Calculated properties

Within LDA, two parallel WSi2N4 layers sliding from AbBcBbA BcCaCcB to AbBcBbA CaAbAaC registry (at +4% biaxial strain, sites lettered from the bottom, anions in capitals) (remark: not checked against measurements; the LDA lacks long-range dispersion) is found to have an interlayer binding energy of 10.98 meV/Å².
Within r2SCAN+rVV10, a WS2 6-layer with stacking sequence AbA/BcB/CaC/BcB/CaC/BcB (sites lettered from the bottom, anions in capitals) (remark: not checked against measurements) is found to have a layer-layer binding energy per vdW interface of 22.39 meV/Å².